2H-silver gallium oxide(10-10) in P6<sub>3</sub>/mmc, No. 194 was studied in DFT (r2SCAN), where its VBM depth below vacuum equals 5.59 eV.
Within DFT (r2SCAN), chalcopyrite cadmium germanium arsenide(110) is found to have a VBM depth below vacuum of 5.24 eV.
Within r²SCAN+rVV10, the (010) surface of AuS2Br in C2221 is found to have a VBM depth below vacuum of 6.29 eV.
The (100) surface of Ba3Ga2O6 in P21/c was studied in DFT (r2SCAN), where its VBM depth below vacuum equals 3.23 eV.
Within DFT (r2SCAN), monoclinic Ba<sub>2</sub>Y(BO<sub>3</sub>)<sub>2</sub>Cl(001) in P2<sub>1</sub>/m, No. 11 is found to have a VBM depth below vacuum of 4.88 eV.
Within DFT (r2SCAN), monoclinic LiCu<sub>7</sub>Ga<sub>8</sub>O<sub>16</sub>(120) in C2/m, No. 12 is found to have a VBM depth below vacuum of 4.91 eV.
tetragonal Al<sub>2</sub>Sn(BO<sub>3</sub>)<sub>2</sub>F<sub>2</sub>(101) in I4<sub>1</sub>/amd, No. 141 was studied in DFT (r2SCAN), where its VBM depth below vacuum equals 6.89 eV.
The (10-10) surface of wurtzite BeO in P63mc was studied in DFT (r2SCAN), where its VBM depth below vacuum equals 7.35 eV.